Simulation summary

- monoclinic zirconium dioxide, complex formed by a N atom occupying an O lattice site and a vacant O site, charge 0, spin 1/2, on the O site with 4 Zr at a mean 2.21 Å and the O site with 3 Zr at a mean 2.09 Å, about C1 symmetry, nucleus: Zr with 6 O at 2.08 to 2.28 Å and 1 N at 2.21 Å, 6.23 Å from the atom with the most spin: r2SCAN on HSE06 geometries (remark: hardly checked against measurements for such a metal; the orbital term is left out, and may be large; the isotropic part lacks core polarization; in a test radical the isotropic part was over 25% off the all-electron value) axial ⁹¹Zr hyperfine coupling b (A∥ = a + 2b) -0.94 MHz
- HZO in Pc, monoclinic, complex formed by an O interstitial and an O interstitial, polar orthorhombic phase, Hf and Zr in alternate (001) planes, charge +1, spin 1/2, about C1 symmetry, nucleus: Zr with 7 O at 2.04 to 2.25 Å, 2.18 Å from the atom with the most spin: HSE06 (remark: this charge is never the stable one; the isotropic part lacks core polarization) axial ⁹¹Zr hyperfine coupling b (A∥ = a + 2b) -0.71 MHz